First-principles data

| Formula | Symmetry | Case | Theory | Remark | Result |
|---|---|---|---|---|---|
| h-BN | - | interstitial Mg atom (Mgᵢ) | DD-RSH-CAM | - | shortest Mg–N separation, defect charge +2 2.23 Å; shortest Mg–B separation, defect charge +1 2.18 Å; shortest Mg–B separation, defect charge 0 2.12 Å |
| Si₂CN₄ | Aea2 | interstitial Mg atom (Mgᵢ) | DD-RSH-CAM | this charge state isn't settled | shortest Mg–N separation, defect charge -1 2.07 Å; shortest Mg–N separation, defect charge -2 2.03 Å; shortest Mg–N separation, defect charge -4 2.20 Å |